DFT results

Formula & Symmetry & lab value & Method & Theoretical band gap [eV] \\
\hline
rhombohedral LaGaO3 & R-3c & LaGaO3 (orthorhombic perovskite, Pnma): band gap = 4.4 eV & r²SCAN+D3(BJ) & 4.55 \\
bcc tungsten & - & band gap = 0 eV (a metal, no gap) & MS2 & 0.00 \\